Simulation summary

rev-vdW-DF2 predicts that CH3F on Al/Ni-terminated NiAl(110) (remark: this method missed its lab check on binding energies) has a harmonic-oscillator adsorption free energy at 10 Pa, 200 °C of 0.77 eV, a harmonic-oscillator adsorption free energy at 10 Pa, 300 °C of 0.97 eV and a harmonic-oscillator adsorption free energy at 10 Pa, 400 °C of 1.16 eV.

harmonic transition-state theory on rev-vdW-DF2 gives the reaction Al(N(CH3)2)2(EtCp)* → Al(N(CH3)2)(EtCp)* + N(CH3)2* on Al/Ir-terminated IrAl(110) (remark: this method missed its lab check on barriers) a log₁₀ of the forward rate constant kf (s⁻¹) at 200 °C of 1.9, a log₁₀ of the forward rate constant kf (s⁻¹) at 300 °C of 3.9, a log₁₀ of the forward rate constant kf (s⁻¹) at 400 °C of 5.3, a log10 of the reverse reaction rate per site in s⁻¹ at unit coverages and 300 °C of 3.0 and a log10 of the reaction probability per gas-surface collision at 300 °C of 0.0.

r2SCAN gives Mg_Ta substitutional defect in amorphous Ta4N5 (mean across local environments, one per site) (remark: not checked against measurements; a learned potential made the glass; only 2 sites gave a value; sites were chosen for an easy hop of the host's atom) an Em into a neighbouring V_Ta of 0.41 eV.

r²SCAN with HSE06 band edges gives C at an interstitial site in cassiterite (SnO2) (remark: a lower state may be missing; a charge may not be stable; an unsure finite-size correction; the host's gap may be too narrow) a (+4/+2) transition level above the valence band of 2.27 eV and a (+4/+2) transition level below the conduction band of 0.58 eV.

r²SCAN with semicore states gives an O atom (bonded to 1 In and 2 Ga at 1.81 to 2.09 Å) in a-InGaZnO4 (defect-free quenched configuration #5) (remark: such values missed their lab check; a learned potential made the glass) a ¹⁷O QCC (C_Q) of 5.42 MHz.

PBEsol on HSE06 geometries predicts that a pair made of an Al monovacancy and a N monovacancy in w-AlN (charge +1, spin 1/2, about C1 symmetry, nucleus: N with 3 Al at 1.79 to 1.82 Å, 3.4 Å from the atom with the most spin) (remark: the sign means little, as η is near 1) has a ¹⁴N nuclear quadrupole coupling constant of -0.42 MHz.

LAK on r²SCAN geometries gives an O atom (bonded to 4 In at 2.15 to 2.32 Å) in amorphous In-Ga-Zn oxide (In:Ga:Zn = 10:1:1) (defect-free, quenched sample 2) (remark: such values missed their lab check; a learned potential made the glass) a ¹⁷O QCC (C_Q) of 1.61 MHz.

r²SCAN+rVV10 gives AlN, layered hexagonal, buckling suppressed by constraint, Lu dopant on 16.7% of cation sites (in-plane cell vectors of the wurtzite phase's (0001) plane scaled by -3% biaxial strain, one special quasi-random Al40Lu8N48 cell) an effective coordination number around Al of 3.2, a mean interatomic distance from Al to its bonded neighbors of 1.778 Å, an effective coordination number around Lu of 4.0, a mean interatomic distance from Lu to its bonded neighbors of 2.094 Å, an effective coordination number around N of 3.0 and a mean interatomic distance from N to its bonded neighbors of 1.795 Å.